ωB97M-V//ωB97X-D3(BJ) predicts that the gas-phase insertion reaction of SiF$_{2}$ with Ta(CH$_{3}$)$_{3}$Cl$_{2}$ giving Ta(SiClF$_{2}$)(CH$_{3}$)$_{3}$Cl (remark: this method missed its lab check on transition metals' reaction enthalpies) has an enthalpy change of the reaction at 298 K of -66.7 kJ/mol, a Gibbs free energy of reaction at 100 °C and 1 bar of -2.0 kJ/mol, a Gibbs free energy of reaction at 200 °C and 1 bar of 15.0 kJ/mol, a Gibbs free energy of reaction at 300 °C and 1 bar of 31.6 kJ/mol and a Gibbs free energy of reaction at 400 °C and 1 bar of 48.0 kJ/mol. ωB97M-V//ωB97X-D3(BJ) gives the gas-phase silylation Ir(hfac)(CO)2 + Si2H6 → Ir(SiH3)(CO)2 + SiH3OC(CF3)(CHC(CF3)(O)) (hfac: hexafluoroacetylacetonate) (remark: not checked against measurements) an enthalpy change of the reaction at 298 K of 77.7 kJ/mol, a Gibbs free energy of reaction at 100 °C and 1 bar of 59.9 kJ/mol, a Gibbs free energy of reaction at 200 °C and 1 bar of 55.6 kJ/mol, a Gibbs free energy of reaction at 300 °C and 1 bar of 51.3 kJ/mol and a Gibbs free energy of reaction at 400 °C and 1 bar of 47.1 kJ/mol. CCSD(T)//ωB97X-D3(BJ) gives the gas-phase abstraction AlH(CH3)2 + Br → Al(CH3)2 + HBr an enthalpy change of the reaction at 298 K of -7.6 kJ/mol. PW6B95-D3(BJ)//ωB97X-D3(BJ) gives the homogeneous gas reaction in which RhH(PF$_{3}$)$_{3}$ oxidatively adds H$_{2}$ to afford RhH$_{3}$(PF$_{3}$)$_{3}$ (remark: the same calculation in ωB97M-V missed its lab check on transition metals' reaction enthalpies) an enthalpy change of the reaction at 298 K of -29.5 kJ/mol.